Calculated properties

The vacancy–Al complex (V_{C}–Al_{Si}) in 4H-carborundum was studied in HSE, where its net spin moment (charge +1) equals 0 μB, its net spin moment (charge 0) equals 1 μB and its net spin moment (charge -2) equals 1 μB. The Si–Li complex (Si_{Al}–Li_{Al}) in wurtzite aluminium nitride in P6₃mc was studied in HSE, where its net spin moment (charge 0) equals 1 μB and its net spin moment (charge -1) equals 0 μB. The Ga–C complex (Ga_{Si}–C_{O}) in low quartz (silicon dioxide) was studied in HSE (remark: C_O–Ga_Si(+3) can rearrange into a lower defect; C_O–Ga_Si(+3) may not be converged; C_O–Ga_Si can rearrange into a lower defect; the host may rearrange around C_O–Ga_Si(+3)), where its net spin moment (charge +3) equals 0 μB. Al on La's site next to Al on La's site in hexagonal La2O3 in P-3m1 was studied in HSE (remark: some electrons of Al_La–Al_La(-2) may be the host's own), where its net spin moment (charge -2) equals 0 μB. The Ti–Sr complex (Ti_{Hf}–Sr_{Hf}) in hafnium dioxide (HfO₂) in Pca2₁ was studied in HSE, where its net spin moment (charge -2) equals 0 μB, its net spin moment (charge -3) equals 1 μB and its net spin moment (charge -4) equals 2 μB. The vacancy–Be complex (V_{Ga}–Be_{Ga}) in monoclinic gallia was studied in HSE (remark: Be_Ga–v_Ga(0) can rearrange into a lower defect; Be_Ga–v_Ga can rearrange into a lower defect), where its net spin moment (charge 0) equals 0 μB. The N–As complex (N_{As}–As_{Ga}) in zinc-blende gallium(III) arsenide in F-43m was studied in HSE, where its net spin moment (charge 0) equals 0 μB. The O–F complex (O_{N}–F_{N}) in wurtzite gallium(III) nitride was studied in HSE, where its net spin moment (charge +3) equals 0 μB and its net spin moment (charge +1) equals 0 μB. Within HSE, the O–O complex (O_{C}–O_{C}) in cubic diamond (carbon) (remark: another spin is within 0.1 eV) is found to have a net spin moment (charge 0) of 0 μB. Within HSE, the N–Ge complex (N_{O}–Ge_{Y}) in cubic yttrium(III) oxide in Ia-3 (remark: some electrons of Ge_Y–N_O(-3) may be the host's own) is found to have a net spin moment (charge -3) of 1 μB. The vacancy–Cl complex (V_{S}–Cl_{S}) in molybdenite (molybdenum(IV) sulfide) in P6₃/mmc was studied in HSE (remark: Cl_S–v_S(+1) has its parts in two layers), where its net spin moment (charge +1) equals 0 μB. Within HSE, the Se–B complex (Se_{Si}–B_{Si}) in diamond cubic elemental silicon in Fd-3m is found to have a net spin moment (charge +1) of 0 μB and a net spin moment (charge 0) of 1 μB.